First-principles data

Calculations on an ordered monolayer of the phosphonic acid C11H25O4P (R-PO(OH)2 → RPO3H* + ½ H2, R = 11-hydroxyundecyl) on bare Au(111) with r²SCAN+rVV10 on rev-vdW-DF2 geometries (remark: this kind of calculation missed its lab check; without the herringbone reconstruction) yield a packing density with the lowest energy per molecule among 3.43, 3.92 and 4.58 of 4.58 molecules/nm².